Calculated properties

Crystal, Symmetry, Case, Method, "d(Ge–Ge) (most elongated Ge–Ge bond, tensile strain ε = 0%) [Å]", "d(Ge–Ge) (most elongated Ge–Ge bond, tensile strain ε = 1%) [Å]", "d(Ge–Ge) (most elongated Ge–Ge bond, tensile strain ε = 2.5%) [Å]", "d(Ge–Ge) (most elongated Ge–Ge bond, tensile strain ε = 5%) [Å]", "d(Ge–Ge) (most elongated Ge–Ge bond, tensile strain ε = 7.5%) [Å]", "d(Ge–Ge) (most elongated Ge–Ge bond, tensile strain ε = 10%) [Å]"
Ge, Fd-3m, "ordered alloy with In on 1 of 16 Ge sites, neutral Ge15In cell of symmetry F-43m, in tension along [111], other stresses relaxed", r2SCAN, 2.497, 2.512, 2.538, 2.584, 2.638, 2.701